Simulation summary

amorphous GaZnO_x (Ga/Zn = 1/2), O atom (bonded to 1 Ga and 2 Zn; 3.13 Å from the defect) at interstitial H (charge -1; as a hydroxyl; nearest metals Zn at 2.4 Å, Ga at 2.5 Å, Zn at 2.5 Å, Zn at 2.5 Å and Ga at 3.0 Å) | HSE06 on r2SCAN geometries (remark: such values missed their lab check; a learned potential made the glass; metals trap two of the electrons, and in HSE06 such forms are almost never as stable as charge +1; the sign means little, as η is near 1) | ¹⁷O quadrupolar coupling constant C_Q -4.56 MHz
gas-phase electron–WHCl2 collision process yielding the WCl2⁺ fragment ion, a neutral H atom and 2 free electrons | PBE0-D3(BJ)//ωB97X-D3(BJ) (remark: not checked against measurements) | thermochemical reaction threshold ΔE(0 K) 10.90 eV
β-Si3N4(0001) covered with NH2 (6.0 nm⁻²) and NH (6.0 nm⁻²), band of the scissor of NH2 bonded to Si (6 modes per cell) at the reacting site after the step N-H* + MoF6 → N-MoF5* + HF, 1.5 nm² surface cell | r2SCAN+rVV10 (remark: such values missed their lab check in r2SCAN+rVV10; the product may have lower forms) | intensity-weighted band center in the harmonic approximation 1550 1/cm | ν̃_harm with H replaced by ²H 1162 1/cm
gas-phase dissociative ionization e⁻ + ZrCl3(acac) → ZrCl2(acac) + Cl⁺ + 2 e⁻, acac: acetylacetonato | ωB97M-V//ωB97X-D3(BJ) (remark: not checked against measurements) | thermochemical reaction threshold ΔE(0 K) 17.30 eV
monoclinic HfO2 (space group P21/c), Cu on Hf's site, charge -2, spin 1/2, about C1 symmetry, nucleus: Hf with 7 O at 2.01 to 2.27 Å, 3.6 Å from the atom with the most spin | PBEsol on HSE06 geometries | local spin population from Voronoi analysis 0.004 electrons
isolated neutral Cd–Os atom pair, lowest-energy spin-unrestricted solution found | scalar-relativistic r2SCAN | mean-square total spin ⟨S²⟩ at a distance of 1.5 Å 0.65 | mean-square total spin ⟨S²⟩ at a distance of 1.6 Å 2.03 | mean-square total spin ⟨S²⟩ at a distance of 1.8 Å 2.02 | mean-square total spin ⟨S²⟩ at a distance of 2 Å 6.05 | mean-square total spin ⟨S²⟩ at a distance of 2.2 Å 6.06 | mean-square total spin ⟨S²⟩ at a distance of 2.4 Å 6.06
the reaction hfac* + CH3OH* → Hhfac* + CH3O* on Rh(111), Hhfac: hexafluoroacetylacetone (enol), hfac: hexafluoroacetylacetonate | harmonic transition-state theory on RPBE//rev-vdW-DF2 (remark: a lower minimum lies just before the saddle; no saddle was found on the path) | lg(k_f/s⁻¹) at 200 °C, site-normalised, unit coverages 8.9 | lg(k_f/s⁻¹) at 300 °C, site-normalised, unit coverages 9.5 | lg(k_f/s⁻¹) at 400 °C, site-normalised, unit coverages 9.9
the reaction TaH2Cp2* → TaH2(Cp)* + (Cp)* on Si-terminated TaSi2(10-12) | harmonic transition-state theory on rev-vdW-DF2 (remark: this method missed its lab check on barriers; the surface itself rearranges; the barrier may be far too high, as the path may not begin at the reactant's lowest pose) | common logarithm of the rate constant of the back reaction in s⁻¹ per site, at 300 °C and unit coverages -5.2
(110) ZnF2, reaction Zn(OCH3)2* → Zn vacancy + Zn(OCH3)2(g) at a top Zn atom (originally bonded to 5 F), 1.65 nm² supercell | HSE06-D3(BJ)//r2SCAN+rVV10 (remark: not checked against measurements) | desorption energy of the etching product 4.14 eV
amorphous BN with sp² bonding, reaction B-N + HF → B-F + H-N of one molecule with one B-N bond, one typical bond, r = 1.46 Å, θ(B–N–B) = 121°/129° to it, nearest neighbors of attacked B: 3 N, of leaving N: 3 B | r2SCAN+rVV10 (remark: not checked against measurements; the glass is a bond-switching model) | relative energy ΔE of the reactant complex (free gas + empty glass = 0) -0.56 eV
CH2C(O)CHC(O)CHO* → CH2C(O)CHC(O)CO* + H* on Cu(111) | rev-vdW-DF2 (remark: not checked against measurements) | Δ_rE for separately adsorbed species 0.51 eV
isolated neutral As–Sb atom pair, lowest-energy state found, μ > 0 for Sb(δ+) polarity | scalar-relativistic r2SCAN | electric dipole moment μ(r = 1.3 Å) 0.51 D | electric dipole moment μ(r = 1.4 Å) 0.55 D | electric dipole moment μ(r = 1.5 Å) 0.60 D | electric dipole moment μ(r = 1.6 Å) 0.66 D | electric dipole moment μ(r = 1.8 Å) 0.77 D | electric dipole moment μ(r = 2 Å) 0.85 D
gas-phase reaction AsH2(NEtMe) → AsH3 + MeN=CHMe | transition-state theory on ωB97M-V (remark: not checked against measurements) | log10 of the first-order rate coefficient at the high-pressure limit, in s⁻¹, at 200 °C -17.1 | log10 of the first-order rate coefficient at the high-pressure limit, in s⁻¹, at 300 °C -11.7 | log10 of the first-order rate coefficient at the high-pressure limit, in s⁻¹, at 400 °C -8.0
aqueous cleavage of the Si-B bond of SiH2(OH)-BH3⁻ (a cluster model of boron-doped silicon) by HF2⁻, 3 extra explicit H2O, [etchant] = 1 M, direct route, no adduct | DLPNO-CCSD(T)/CBS//B3LYP-D4 plus ωB97M-V/SMD solvation (remark: this method missed its lab check; the change with temperature is unreliable; continuum solvation is poor at so high a charge) | per-bond log10 TST rate (rate in s⁻¹) for 1 M etchant at T = 80 °C -6.7
amorphous In-Ga-Zn-O (In:Ga:Zn = 2:1:1), O atom (neighbours Ga at 1.82 Å (which has 4 O), In at 2.13 Å (6 O), In at 2.31 Å (5 O); 2.36 Å from the defect) at an O vacancy (charge 0; the missing O was bonded to 2 Ga and 1 Zn; nearest metals Ga at 1.4 Å, Ga at 1.5 Å, Zn at 2.1 Å, Ga at 2.8 Å and Ga at 3.7 Å) | HSE06 on r2SCAN geometries (remark: such values missed their lab check; a learned potential made the glass) | ¹⁷O quadrupolar coupling constant C_Q -3.43 MHz | asymmetry parameter η of the electric field gradient tensor 0.44
CsCl-type NiAl(110) / Si-terminated fluorite NiSi2(111) junction, layers listed bottom to top, 12:11 commensurate supercell, up to 1.8% strain, close-packed directions misaligned by 6° between successive crystals | r2SCAN + Landauer transport (remark: this method missed its lab check on sharp joins of pure metals; an idealized interface) | Sharvin-corrected specific resistance 3.70 fΩ m² | mean electron reflectivity (incidence from the lower NiAl) 80.8 % | mean electron reflection probability for incidence from the upper NiSi2 64.8 % | area-normalised Landauer conductance, G/A 0.1966 ×10¹⁵ S/m²